Computed values

a-InGaZnO4 (low density, 5.24 g/cc), H atom (of a hydroxyl; nearest O at 0.969 and 2.64 Å; its O has Zn at 2.03 Å (which has 4 O), Zn at 2.05 Å (4 O), In at 2.15 Å (5 O)) at an O vacancy holding two H (charge +2; as one H on metal and a hydroxyl; the missing O was bonded to 2 Ga and 1 Zn; nearest metals Ga at 1.8 Å, Zn at 2.0 Å, Ga at 2.7 Å, Zn at 3.1 Å and Zn at 3.6 Å) by r2SCAN meta-GGA (remark: such values missed their lab check, which had only other elements; a learned potential made the glass) → ²H NMR quadrupolar coupling parameter C_Q 0.292 MHz, asymmetry parameter of the nuclear quadrupole interaction 0.04